Crystal; Space group; System; Theory; Remark; ¹¹⁵In nuclear quadrupole coupling constant [MHz]; net unpaired spin inside the atomic Voronoi polyhedron [electrons]
bixbyite indium sesquioxide; -; Hᵢ–Oᵢ, charge 0, spin 1/2, about C1 symmetry, nucleus: In with 6 O at 2.13 to 2.21 Å, 2.13 Å from the atom with the most spin; DD-PBE0 on HSE06 geometries; this charge is never the stable one; 225; -0.006
InGaZnO4; P2/m; Se on O's site, Ga and Zn ordered in rows, charge +1, spin 1/2, on the O site with 2 Ga and 2 Zn at a mean 2.03 Å, about Cs symmetry, nucleus: In with 6 O at 2.13 to 2.25 Å, 4.65 Å from the atom with the most spin, mean of 2 alike; DD-PBE0 on HSE06 geometries; this charge is never the stable one; 205; 0.000